- BaNi2V2O8 [R-3]: PBEsol+DMFT largest long-lived d-shell local moment in the paramagnetic state 1.836 μ_B, highest instantaneous on-site magnetic moment of the d electrons 1.886 μ_B
- TiIr5 [Cmmm], neutral Ir-on-Ti antisite, 36-atom cell, Ir-rich: PET-OMat-S (machine-learned potential) formation energy E_f 0.12 eV
- YScIn2N4 [Cmmm]: hybrid DFT (HSE06) calculated widest band gap in the vicinity of the Fermi level 0.983 eV, calculated HOMO-LUMO gap 0.983 eV
- Fe2TlSnO6 [R3], Co substituting for Fe (site 2 of 2), 1 in 8: DFT (PBEsol) electronic density of states near the Fermi level (within about 0.4 eV) 0.517 states/eV per atom, spin polarization near E_F 10.86 %, net spin magnetic moment per cell 0.354 μ_B, maximum site-projected spin moment 3.572 μ_B
- cubic perovskite BaNbO3 [Pm-3m], Ta_Nb center, 1-in-8 replacement: DFT (r2SCAN) (remark: doubtful: the k-mesh, or the interpolation on it, may be too coarse) electronic density of states near the Fermi level (within about 0.4 eV) 0.282 states/eV per atom
- ScHfRhZn [P4mm]: DFT (PBEsol) mean atomic volume 17.1 Å³/atom
- Al2CS(1 1 0) [I-42d], 10.6 Å slab: HISS ionisation energy 5.98 eV
- Mg5Zn4(1 0 0) [I4/mmm], 13.1 Å slab: r2SCAN+D3(BJ)-ATM surface energy per unit area 0.94 J m-2
- ZrTiPd [P4/nmm]: PET-OMAD-S (machine-learned potential) (remark: doubtful: it relaxed to a cell whose proportions differ from the given one's by over 8%) bulk modulus B_0 127 GPa
- Ga3AlSe4 [P3m1], Bi_Se center (site 5 of 8), 1-in-24 replacement: rVV10 substitution energy 2.08 eV
- Sc2Se3 [P21/m]: DFT (PBEsol) shear sound speed (polycrystalline) 2.340 km/s, Debye temperature derived from elastic moduli 269.4 K
- ZrV2B2(1 0 0) [I4/mmm], 5.1 Å slab: DFT (r2SCAN) (remark: doubtful: it includes the strain energy of another functional's geometry) surface energy per unit area 3.16 J m-2
- HfPtNiZn [I-4m2], (100) surface, 5.9 Å film: PET-OMat-S (machine-learned potential) surface energy per unit area 1.68 J m-2
- 2H-NbS2 [P63/mmc], Bi substituting for S, 1 in 16: PET-MAD-S 1.6 (machine-learned potential) (remark: doubtful: it includes the strain energy of another functional's geometry) substitution energy 2.10 eV
- Zn2InSb2 [P-3m1]: DFT (PBEsol) (remark: without LO-TO splitting) ω_max(Γ) 152 cm⁻¹
- SrZrO3 [Pnma], Hf substituting for Sr, 1 in 8: DFT (r2SCAN) calculated widest band gap in the vicinity of the Fermi level 4.613 eV, calculated HOMO-LUMO gap 0.000 eV